Calculated properties

Within DFT (r2SCAN), HgKS3Sb (space group C2/c, #15) is found to have a r2SCAN-BTE κ_l ∥ a at room temperature of 0.64 W m-1 K-1, a component of the lattice thermal conductivity tensor along b at room temperature (DFT-r2SCAN, BTE) of 0.65 W m-1 K-1, a lattice thermal conductivity along the c axis at room temperature (BTE, r2SCAN) of 0.32 W m-1 K-1, a phonon mean free path at 50% cumulative lattice thermal conductivity at room temperature (BTE, r2SCAN) of 11.1 nm, an average lattice thermal conductivity κ_L at room temperature without isotope scattering (Boltzmann transport equation, r2SCAN) of 0.53 W m-1 K-1 and a Γ_4ph/Γ_total of heat-carrying phonons at room temperature (r2SCAN, BTE) of 19.8 %.

Within DFT (r2SCAN), Br2Yb (space group Pnnm, #58) is found to have a r2SCAN-BTE κ_l ∥ a at room temperature of 0.83 W m-1 K-1, a component of the lattice thermal conductivity tensor along b at room temperature (DFT-r2SCAN, BTE) of 1.05 W m-1 K-1, a lattice thermal conductivity along the c axis at room temperature (BTE, r2SCAN) of 1.15 W m-1 K-1, a phonon mean free path at 50% cumulative lattice thermal conductivity at room temperature (BTE, r2SCAN) of 11.8 nm, an average lattice thermal conductivity κ_L at room temperature without isotope scattering (Boltzmann transport equation, r2SCAN) of 1.01 W m-1 K-1 and a Γ_4ph/Γ_total of heat-carrying phonons at room temperature (r2SCAN, BTE) of 18.9 %.

Within DFT (r2SCAN), Fe2SiTi (space group Fm-3m, #225) is found to have a r2SCAN-BTE κ_l ∥ a at room temperature of 78.58 W m-1 K-1, a component of the lattice thermal conductivity tensor along b at room temperature (DFT-r2SCAN, BTE) of 78.58 W m-1 K-1, a lattice thermal conductivity along the c axis at room temperature (BTE, r2SCAN) of 78.58 W m-1 K-1, a phonon mean free path at 50% cumulative lattice thermal conductivity at room temperature (BTE, r2SCAN) of 55.4 nm, an average lattice thermal conductivity κ_L at room temperature without isotope scattering (Boltzmann transport equation, r2SCAN) of 99.07 W m-1 K-1 and a Γ_4ph/Γ_total of heat-carrying phonons at room temperature (r2SCAN, BTE) of 7.0 %.

Within DFT (r2SCAN), BaCoTeO6 (space group P312) (remark: without scattering by spins) is found to have a r2SCAN-BTE κ_l ∥ a at room temperature of 2.99 W m-1 K-1, a component of the lattice thermal conductivity tensor along b at room temperature (DFT-r2SCAN, BTE) of 2.99 W m-1 K-1, a lattice thermal conductivity along the c axis at room temperature (BTE, r2SCAN) of 2.14 W m-1 K-1, an average lattice thermal conductivity κ_L at room temperature without isotope scattering (Boltzmann transport equation, r2SCAN) of 2.72 W m-1 K-1 and a lattice contribution to the thermal conductivity at room temperature, maximized over direction (Boltzmann equation, r2SCAN functional) of 2.99 W m-1 K-1.

CuMg2InS4 (space group I-42m) was studied in r2SCAN+rVV10, where its r2SCAN-BTE κ_l ∥ a at room temperature equals 9.33 W m-1 K-1, its component of the lattice thermal conductivity tensor along b at room temperature (DFT-r2SCAN, BTE) equals 9.33 W m-1 K-1, its lattice thermal conductivity along the c axis at room temperature (BTE, r2SCAN) equals 7.05 W m-1 K-1, its phonon mean free path at 50% cumulative lattice thermal conductivity at room temperature (BTE, r2SCAN) equals 112.1 nm, its average lattice thermal conductivity κ_L at room temperature without isotope scattering (Boltzmann transport equation, r2SCAN) equals 8.64 W m-1 K-1 and its Γ_4ph/Γ_total of heat-carrying phonons at room temperature (r2SCAN, BTE) equals 16.6 %.

NbO2I (space group Pnma) was studied in r2SCAN+D4, where its r2SCAN-BTE κ_l ∥ a at room temperature equals 1.11 W m-1 K-1, its component of the lattice thermal conductivity tensor along b at room temperature (DFT-r2SCAN, BTE) equals 11.58 W m-1 K-1, its lattice thermal conductivity along the c axis at room temperature (BTE, r2SCAN) equals 11.83 W m-1 K-1, its Γ_4ph/Γ_total of heat-carrying phonons at room temperature (r2SCAN, BTE) equals 6.7 %, its phonon mean free path at 50% cumulative lattice thermal conductivity at room temperature (BTE, r2SCAN) equals 26.5 nm and its average lattice thermal conductivity κ_L at room temperature without isotope scattering (Boltzmann transport equation, r2SCAN) equals 8.19 W m-1 K-1.

Cu2In2S5Zn (space group Cm, #8) was studied in DFT (r2SCAN), where its r2SCAN-BTE κ_l ∥ a at room temperature equals 7.79 W m-1 K-1, its component of the lattice thermal conductivity tensor along b at room temperature (DFT-r2SCAN, BTE) equals 8.81 W m-1 K-1, its lattice thermal conductivity along the c axis at room temperature (BTE, r2SCAN) equals 7.58 W m-1 K-1, its phonon mean free path at 50% cumulative lattice thermal conductivity at room temperature (BTE, r2SCAN) equals 199.7 nm, its average lattice thermal conductivity κ_L at room temperature without isotope scattering (Boltzmann transport equation, r2SCAN) equals 8.12 W m-1 K-1 and its Γ_4ph/Γ_total of heat-carrying phonons at room temperature (r2SCAN, BTE) equals 19.2 %.

GeMg6O8 (space group Fm-3m, #225) was studied in DFT (r2SCAN), where its r2SCAN-BTE κ_l ∥ a at room temperature equals 14.85 W m-1 K-1, its component of the lattice thermal conductivity tensor along b at room temperature (DFT-r2SCAN, BTE) equals 14.85 W m-1 K-1, its lattice thermal conductivity along the c axis at room temperature (BTE, r2SCAN) equals 14.85 W m-1 K-1, its phonon mean free path at 50% cumulative lattice thermal conductivity at room temperature (BTE, r2SCAN) equals 53.5 nm, its average lattice thermal conductivity κ_L at room temperature without isotope scattering (Boltzmann transport equation, r2SCAN) equals 15.37 W m-1 K-1 and its Γ_4ph/Γ_total of heat-carrying phonons at room temperature (r2SCAN, BTE) equals 3.2 %.

Within r2SCAN+rVV10, LaNdTe3 (space group Pnma) is found to have a r2SCAN-BTE κ_l ∥ a at room temperature of 1.63 W m-1 K-1, a component of the lattice thermal conductivity tensor along b at room temperature (DFT-r2SCAN, BTE) of 2.17 W m-1 K-1, a lattice thermal conductivity along the c axis at room temperature (BTE, r2SCAN) of 1.12 W m-1 K-1, a phonon mean free path at 50% cumulative lattice thermal conductivity at room temperature (BTE, r2SCAN) of 16.0 nm, an average lattice thermal conductivity κ_L at room temperature without isotope scattering (Boltzmann transport equation, r2SCAN) of 1.66 W m-1 K-1 and a Γ_4ph/Γ_total of heat-carrying phonons at room temperature (r2SCAN, BTE) of 6.1 %.

In4GeS4 (space group Pa-3) was studied in DFT (r2SCAN), where its r2SCAN-BTE κ_l ∥ a at room temperature equals 4.22 W m-1 K-1, its component of the lattice thermal conductivity tensor along b at room temperature (DFT-r2SCAN, BTE) equals 4.22 W m-1 K-1, its lattice thermal conductivity along the c axis at room temperature (BTE, r2SCAN) equals 4.22 W m-1 K-1, its phonon mean free path at 50% cumulative lattice thermal conductivity at room temperature (BTE, r2SCAN) equals 275.9 nm, its average lattice thermal conductivity κ_L at room temperature without isotope scattering (Boltzmann transport equation, r2SCAN) equals 4.23 W m-1 K-1 and its Γ_4ph/Γ_total of heat-carrying phonons at room temperature (r2SCAN, BTE) equals 5.7 %.

BaO6Sb2 (space group P-31m, #162) was studied in DFT (r2SCAN), where its r2SCAN-BTE κ_l ∥ a at room temperature equals 10.65 W m-1 K-1, its component of the lattice thermal conductivity tensor along b at room temperature (DFT-r2SCAN, BTE) equals 10.65 W m-1 K-1, its lattice thermal conductivity along the c axis at room temperature (BTE, r2SCAN) equals 3.94 W m-1 K-1, its phonon mean free path at 50% cumulative lattice thermal conductivity at room temperature (BTE, r2SCAN) equals 24.9 nm, its average lattice thermal conductivity κ_L at room temperature without isotope scattering (Boltzmann transport equation, r2SCAN) equals 8.48 W m-1 K-1 and its Γ_4ph/Γ_total of heat-carrying phonons at room temperature (r2SCAN, BTE) equals 6.4 %.

AsRb (space group P212121, #19) was studied in DFT (r2SCAN), where its r2SCAN-BTE κ_l ∥ a at room temperature equals 0.76 W m-1 K-1, its component of the lattice thermal conductivity tensor along b at room temperature (DFT-r2SCAN, BTE) equals 0.39 W m-1 K-1, its lattice thermal conductivity along the c axis at room temperature (BTE, r2SCAN) equals 0.41 W m-1 K-1, its phonon mean free path at 50% cumulative lattice thermal conductivity at room temperature (BTE, r2SCAN) equals 7.0 nm, its average lattice thermal conductivity κ_L at room temperature without isotope scattering (Boltzmann transport equation, r2SCAN) equals 0.52 W m-1 K-1 and its Γ_4ph/Γ_total of heat-carrying phonons at room temperature (r2SCAN, BTE) equals 10.2 %.

Within r2SCAN+rVV10, Br4CrLi (space group P2/m, #10) (remark: without scattering by spins) is found to have a r2SCAN-BTE κ_l ∥ a at room temperature of 0.69 W m-1 K-1, a component of the lattice thermal conductivity tensor along b at room temperature (DFT-r2SCAN, BTE) of 5.48 W m-1 K-1, a lattice thermal conductivity along the c axis at room temperature (BTE, r2SCAN) of 2.07 W m-1 K-1, an average lattice thermal conductivity κ_L at room temperature without isotope scattering (Boltzmann transport equation, r2SCAN) of 2.78 W m-1 K-1 and a lattice contribution to the thermal conductivity at room temperature, maximized over direction (Boltzmann equation, r2SCAN functional) of 5.48 W m-1 K-1.

Al2O4Sr (space group P21/m, #11) was studied in DFT (r2SCAN), where its r2SCAN-BTE κ_l ∥ a at room temperature equals 20.57 W m-1 K-1, its component of the lattice thermal conductivity tensor along b at room temperature (DFT-r2SCAN, BTE) equals 14.16 W m-1 K-1, its lattice thermal conductivity along the c axis at room temperature (BTE, r2SCAN) equals 10.25 W m-1 K-1, its phonon mean free path at 50% cumulative lattice thermal conductivity at room temperature (BTE, r2SCAN) equals 47.5 nm, its average lattice thermal conductivity κ_L at room temperature without isotope scattering (Boltzmann transport equation, r2SCAN) equals 14.93 W m-1 K-1 and its Γ_4ph/Γ_total of heat-carrying phonons at room temperature (r2SCAN, BTE) equals 3.0 %.

Au3K2P2Rb (space group R-3m, #166) was studied in r2SCAN+rVV10, where its r2SCAN-BTE κ_l ∥ a at room temperature equals 0.76 W m-1 K-1, its component of the lattice thermal conductivity tensor along b at room temperature (DFT-r2SCAN, BTE) equals 0.76 W m-1 K-1, its lattice thermal conductivity along the c axis at room temperature (BTE, r2SCAN) equals 0.78 W m-1 K-1, its phonon mean free path at 50% cumulative lattice thermal conductivity at room temperature (BTE, r2SCAN) equals 13.9 nm, its average lattice thermal conductivity κ_L at room temperature without isotope scattering (Boltzmann transport equation, r2SCAN) equals 0.77 W m-1 K-1 and its Γ_4ph/Γ_total of heat-carrying phonons at room temperature (r2SCAN, BTE) equals 18.4 %.

Within r2SCAN+rVV10, Cs2Ga6Ge3Te14 (space group P-3m1, #164) is found to have a r2SCAN-BTE κ_l ∥ a at room temperature of 0.41 W m-1 K-1, a component of the lattice thermal conductivity tensor along b at room temperature (DFT-r2SCAN, BTE) of 0.41 W m-1 K-1, a lattice thermal conductivity along the c axis at room temperature (BTE, r2SCAN) of 0.62 W m-1 K-1, a phonon mean free path at 50% cumulative lattice thermal conductivity at room temperature (BTE, r2SCAN) of 13.2 nm, an average lattice thermal conductivity κ_L at room temperature without isotope scattering (Boltzmann transport equation, r2SCAN) of 0.49 W m-1 K-1 and a Γ_4ph/Γ_total of heat-carrying phonons at room temperature (r2SCAN, BTE) of 17.9 %.

F6MnSn (space group R-3, #148) was studied in r2SCAN+rVV10 (remark: without scattering by spins), where its r2SCAN-BTE κ_l ∥ a at room temperature equals 4.02 W m-1 K-1, its component of the lattice thermal conductivity tensor along b at room temperature (DFT-r2SCAN, BTE) equals 4.02 W m-1 K-1, its lattice thermal conductivity along the c axis at room temperature (BTE, r2SCAN) equals 5.60 W m-1 K-1, its average lattice thermal conductivity κ_L at room temperature without isotope scattering (Boltzmann transport equation, r2SCAN) equals 4.56 W m-1 K-1 and its lattice contribution to the thermal conductivity at room temperature, maximized over direction (Boltzmann equation, r2SCAN functional) equals 5.60 W m-1 K-1.

α-Al2S4Zn was studied in DFT (r2SCAN), where its r2SCAN-BTE κ_l ∥ a at room temperature equals 11.78 W m-1 K-1, its component of the lattice thermal conductivity tensor along b at room temperature (DFT-r2SCAN, BTE) equals 11.78 W m-1 K-1, its lattice thermal conductivity along the c axis at room temperature (BTE, r2SCAN) equals 11.78 W m-1 K-1, its phonon mean free path at 50% cumulative lattice thermal conductivity at room temperature (BTE, r2SCAN) equals 121.6 nm, its average lattice thermal conductivity κ_L at room temperature without isotope scattering (Boltzmann transport equation, r2SCAN) equals 11.96 W m-1 K-1 and its Γ_4ph/Γ_total of heat-carrying phonons at room temperature (r2SCAN, BTE) equals 4.2 %.

Within r2SCAN+rVV10, OTeZr (space group P4/nmm, #129) is found to have a r2SCAN-BTE κ_l ∥ a at room temperature of 13.61 W m-1 K-1, a component of the lattice thermal conductivity tensor along b at room temperature (DFT-r2SCAN, BTE) of 13.61 W m-1 K-1, a lattice thermal conductivity along the c axis at room temperature (BTE, r2SCAN) of 2.09 W m-1 K-1, a phonon mean free path at 50% cumulative lattice thermal conductivity at room temperature (BTE, r2SCAN) of 57.1 nm, an average lattice thermal conductivity κ_L at room temperature without isotope scattering (Boltzmann transport equation, r2SCAN) of 9.97 W m-1 K-1 and a Γ_4ph/Γ_total of heat-carrying phonons at room temperature (r2SCAN, BTE) of 3.8 %.

stannite-type CuGaS4Zn2 was studied in DFT (r2SCAN), where its r2SCAN-BTE κ_l ∥ a at room temperature equals 15.75 W m-1 K-1, its component of the lattice thermal conductivity tensor along b at room temperature (DFT-r2SCAN, BTE) equals 15.75 W m-1 K-1, its lattice thermal conductivity along the c axis at room temperature (BTE, r2SCAN) equals 16.87 W m-1 K-1, its phonon mean free path at 50% cumulative lattice thermal conductivity at room temperature (BTE, r2SCAN) equals 308.7 nm, its average lattice thermal conductivity κ_L at room temperature without isotope scattering (Boltzmann transport equation, r2SCAN) equals 16.36 W m-1 K-1 and its Γ_4ph/Γ_total of heat-carrying phonons at room temperature (r2SCAN, BTE) equals 14.5 %.

Within DFT (r2SCAN), Zn5SeS4 (space group I-4m2) is found to have a r2SCAN-BTE κ_l ∥ a at room temperature of 19.74 W m-1 K-1, a component of the lattice thermal conductivity tensor along b at room temperature (DFT-r2SCAN, BTE) of 19.74 W m-1 K-1, a lattice thermal conductivity along the c axis at room temperature (BTE, r2SCAN) of 14.87 W m-1 K-1, a phonon mean free path at 50% cumulative lattice thermal conductivity at room temperature (BTE, r2SCAN) of 234.3 nm, an average lattice thermal conductivity κ_L at room temperature without isotope scattering (Boltzmann transport equation, r2SCAN) of 19.03 W m-1 K-1 and a Γ_4ph/Γ_total of heat-carrying phonons at room temperature (r2SCAN, BTE) of 14.7 %.

Within r2SCAN+rVV10, ordered Mg0.8Zn0.2Te (space group R3m, #160) is found to have a r2SCAN-BTE κ_l ∥ a at room temperature of 9.13 W m-1 K-1, a component of the lattice thermal conductivity tensor along b at room temperature (DFT-r2SCAN, BTE) of 9.13 W m-1 K-1, a lattice thermal conductivity along the c axis at room temperature (BTE, r2SCAN) of 7.69 W m-1 K-1, a phonon mean free path at 50% cumulative lattice thermal conductivity at room temperature (BTE, r2SCAN) of 74.7 nm, an average lattice thermal conductivity κ_L at room temperature without isotope scattering (Boltzmann transport equation, r2SCAN) of 8.98 W m-1 K-1 and a Γ_4ph/Γ_total of heat-carrying phonons at room temperature (r2SCAN, BTE) of 17.1 %.

Within DFT (r2SCAN), SrMg2F6 (space group P-31m) is found to have a r2SCAN-BTE κ_l ∥ a at room temperature of 5.94 W m-1 K-1, a component of the lattice thermal conductivity tensor along b at room temperature (DFT-r2SCAN, BTE) of 5.94 W m-1 K-1, a lattice thermal conductivity along the c axis at room temperature (BTE, r2SCAN) of 4.34 W m-1 K-1, a phonon mean free path at 50% cumulative lattice thermal conductivity at room temperature (BTE, r2SCAN) of 19.2 nm, an average lattice thermal conductivity κ_L at room temperature without isotope scattering (Boltzmann transport equation, r2SCAN) of 5.42 W m-1 K-1 and a Γ_4ph/Γ_total of heat-carrying phonons at room temperature (r2SCAN, BTE) of 8.0 %.

In2Si2O7 (space group C2/m) was studied in DFT (r2SCAN), where its r2SCAN-BTE κ_l ∥ a at room temperature equals 9.07 W m-1 K-1, its component of the lattice thermal conductivity tensor along b at room temperature (DFT-r2SCAN, BTE) equals 7.71 W m-1 K-1, its lattice thermal conductivity along the c axis at room temperature (BTE, r2SCAN) equals 10.57 W m-1 K-1, its phonon mean free path at 50% cumulative lattice thermal conductivity at room temperature (BTE, r2SCAN) equals 56.7 nm, its average lattice thermal conductivity κ_L at room temperature without isotope scattering (Boltzmann transport equation, r2SCAN) equals 9.21 W m-1 K-1 and its Γ_4ph/Γ_total of heat-carrying phonons at room temperature (r2SCAN, BTE) equals 12.7 %.

Within DFT (r2SCAN), ordered CdGe0.5Si0.5P2 (space group I-4, #82) is found to have a r2SCAN-BTE κ_l ∥ a at room temperature of 13.29 W m-1 K-1, a component of the lattice thermal conductivity tensor along b at room temperature (DFT-r2SCAN, BTE) of 13.29 W m-1 K-1, a lattice thermal conductivity along the c axis at room temperature (BTE, r2SCAN) of 12.39 W m-1 K-1, a phonon mean free path at 50% cumulative lattice thermal conductivity at room temperature (BTE, r2SCAN) of 494.3 nm, an average lattice thermal conductivity κ_L at room temperature without isotope scattering (Boltzmann transport equation, r2SCAN) of 13.30 W m-1 K-1 and a Γ_4ph/Γ_total of heat-carrying phonons at room temperature (r2SCAN, BTE) of 9.7 %.

Within DFT (r2SCAN), Cd3S2Te (space group Cc, #9) is found to have a r2SCAN-BTE κ_l ∥ a at room temperature of 4.30 W m-1 K-1, a component of the lattice thermal conductivity tensor along b at room temperature (DFT-r2SCAN, BTE) of 3.75 W m-1 K-1, a lattice thermal conductivity along the c axis at room temperature (BTE, r2SCAN) of 4.55 W m-1 K-1, a phonon mean free path at 50% cumulative lattice thermal conductivity at room temperature (BTE, r2SCAN) of 149.9 nm, an average lattice thermal conductivity κ_L at room temperature without isotope scattering (Boltzmann transport equation, r2SCAN) of 4.25 W m-1 K-1 and a Γ_4ph/Γ_total of heat-carrying phonons at room temperature (r2SCAN, BTE) of 20.1 %.

Within DFT (r2SCAN), Ba3MoN3 (space group P63/m, #176) (remark: without scattering by electrons; metallic, and in good metals electrons carry most of the heat; the lattice part leaves out scattering by electrons, so may be too high) is found to have a r2SCAN-BTE κ_l ∥ a at room temperature of 1.76 W m-1 K-1, a component of the lattice thermal conductivity tensor along b at room temperature (DFT-r2SCAN, BTE) of 1.76 W m-1 K-1, a lattice thermal conductivity along the c axis at room temperature (BTE, r2SCAN) of 3.55 W m-1 K-1, an average lattice thermal conductivity κ_L at room temperature without isotope scattering (Boltzmann transport equation, r2SCAN) of 2.37 W m-1 K-1 and a lattice contribution to the thermal conductivity at room temperature, maximized over direction (Boltzmann equation, r2SCAN functional) of 3.55 W m-1 K-1.

β-HfMo2O8 (space group C2/c) was studied in DFT (r2SCAN), where its r2SCAN-BTE κ_l ∥ a at room temperature equals 2.44 W m-1 K-1, its component of the lattice thermal conductivity tensor along b at room temperature (DFT-r2SCAN, BTE) equals 1.95 W m-1 K-1, its lattice thermal conductivity along the c axis at room temperature (BTE, r2SCAN) equals 2.61 W m-1 K-1, its phonon mean free path at 50% cumulative lattice thermal conductivity at room temperature (BTE, r2SCAN) equals 13.1 nm, its average lattice thermal conductivity κ_L at room temperature without isotope scattering (Boltzmann transport equation, r2SCAN) equals 2.45 W m-1 K-1 and its Γ_4ph/Γ_total of heat-carrying phonons at room temperature (r2SCAN, BTE) equals 19.3 %.

Within r2SCAN+rVV10, In5As3S3 (space group Pmm2) is found to have a r2SCAN-BTE κ_l ∥ a at room temperature of 6.33 W m-1 K-1, a component of the lattice thermal conductivity tensor along b at room temperature (DFT-r2SCAN, BTE) of 2.32 W m-1 K-1, a lattice thermal conductivity along the c axis at room temperature (BTE, r2SCAN) of 3.33 W m-1 K-1, a phonon mean free path at 50% cumulative lattice thermal conductivity at room temperature (BTE, r2SCAN) of 65.4 nm, an average lattice thermal conductivity κ_L at room temperature without isotope scattering (Boltzmann transport equation, r2SCAN) of 4.01 W m-1 K-1 and a Γ_4ph/Γ_total of heat-carrying phonons at room temperature (r2SCAN, BTE) of 33.0 %.

ordered Mg0.4Cd0.6Se (space group I-4m2, #119) was studied in r2SCAN+rVV10, where its r2SCAN-BTE κ_l ∥ a at room temperature equals 5.22 W m-1 K-1, its component of the lattice thermal conductivity tensor along b at room temperature (DFT-r2SCAN, BTE) equals 5.22 W m-1 K-1, its lattice thermal conductivity along the c axis at room temperature (BTE, r2SCAN) equals 3.84 W m-1 K-1, its phonon mean free path at 50% cumulative lattice thermal conductivity at room temperature (BTE, r2SCAN) equals 73.0 nm, its average lattice thermal conductivity κ_L at room temperature without isotope scattering (Boltzmann transport equation, r2SCAN) equals 4.87 W m-1 K-1 and its Γ_4ph/Γ_total of heat-carrying phonons at room temperature (r2SCAN, BTE) equals 23.7 %.

YAP (AlO3Y) was studied in DFT (r2SCAN), where its r2SCAN-BTE κ_l ∥ a at room temperature equals 9.74 W m-1 K-1, its component of the lattice thermal conductivity tensor along b at room temperature (DFT-r2SCAN, BTE) equals 12.29 W m-1 K-1, its lattice thermal conductivity along the c axis at room temperature (BTE, r2SCAN) equals 11.84 W m-1 K-1, its phonon mean free path at 50% cumulative lattice thermal conductivity at room temperature (BTE, r2SCAN) equals 79.8 nm, its average lattice thermal conductivity κ_L at room temperature without isotope scattering (Boltzmann transport equation, r2SCAN) equals 11.32 W m-1 K-1 and its Γ_4ph/Γ_total of heat-carrying phonons at room temperature (r2SCAN, BTE) equals 3.3 %. In experiments on it, the thermal conductivity is 11 W/(m K) (orthorhombic, single crystal, 300 K, undoped) and the thermal conductivity is 11 W/(m K) (orthorhombic).

Within r2SCAN+rVV10, arsenopyrite-type RuSbTe (space group P21/c) is found to have a r2SCAN-BTE κ_l ∥ a at room temperature of 19.14 W m-1 K-1, a component of the lattice thermal conductivity tensor along b at room temperature (DFT-r2SCAN, BTE) of 19.67 W m-1 K-1, a lattice thermal conductivity along the c axis at room temperature (BTE, r2SCAN) of 20.17 W m-1 K-1, a phonon mean free path at 50% cumulative lattice thermal conductivity at room temperature (BTE, r2SCAN) of 99.5 nm, an average lattice thermal conductivity κ_L at room temperature without isotope scattering (Boltzmann transport equation, r2SCAN) of 20.70 W m-1 K-1 and a Γ_4ph/Γ_total of heat-carrying phonons at room temperature (r2SCAN, BTE) of 2.9 %.